First-principles data

rev-vdW-DF2//r2SCAN+rVV10 predicts that the reaction [C2H5O]* + Ru(tmm)(CO)3 → [C2H5O]Ru(tmm)(CO)2* + CO (Ru(tmm)(CO)3 = tricarbonyl(trimethylenemethane)ruthenium) at a full inhibitor layer of ethanol (bound by EtOH → C2H5O* + ½ H2; 4.2 per nm²) on Pt (111), bare (1.67 nm² periodic slab model) (remark: not checked against measurements; the reference layer relaxed to a lower form) has a reaction energy before product desorption, relative to the separated reactants of 1.00 eV and a ΔEr for non-interacting reactants going to non-interacting products of 1.20 eV.
RPBE//rev-vdW-DF2 predicts that Ni(acac) adsorbed on Ni/Si-terminated NiSi(010) (axes b < a < c) (acac: acetylacetonate) (remark: the same calculation in rev-vdW-DF2 missed its lab check) has an E_f (vs. Ni(s), CH4(g), H2O(g), H2(g)) of 5.77 eV.